Calculated properties

r2SCAN+rVV10 predicts that In2ZrBr6 (P21/c) has a mean Bader charge (In) of 0.78 e, a mean Bader charge (Zr) of 2.25 e and a mean Bader charge (Br) of -0.64 e.

r²SCAN gives TaVRh2 (P4/mmm) (remark: With all its spins parallel, the crystal lies 13 meV per spin above this order in r2SCAN, which is far more than in the model. So its spins don't follow the model, and none of these values can be relied on) a mean spins with what they induce (V) of 1.08 μB.

HSE06 gives Rb3NaIr2O8 (C2/m) a sizes of the largest moments within atomic spheres (Ir) of 0.33 μB and a sizes of the largest moments within atomic spheres (O) of 0.16 μB.

r²SCAN predicts that EuGeF6 (Fm-3m) has a magnetisation of 0.54 T.

r²SCAN gives CrFe14Si (Cmmm) a site moments (Cr) of -2.66 μB and a site moments (Si) of -0.10 μB.

r²SCAN predicts that Na6ZnSn2 (C2/m) has an energy above hull of 0.0 meV/atom, a cohesive energy of 1.83 eV/atom, a density of 2.90 g/cm³ and a formation energy with spin-orbit coupling of -0.228 eV/atom.

r²SCAN gives SrMgGa2Al (I-4m2) (remark: metallic, and in good metals electrons carry most of the heat) an electronic thermal conductivity by Wiedemann Franz at 300 K of 52 W/(m K), a bulk over shear modulus of 1.18, a longitudinal sound speed of 5.26 km/s, a transverse sound speed of 3.32 km/s, a mean sound speed of 3.65 km/s, a Debye temperature of 387 K and a minimum lattice thermal conductivity of 0.84 W/(m K).

r²SCAN predicts that CaSc2O4 (Fd-3m) has a mean electron mass of 0.93 electron masses.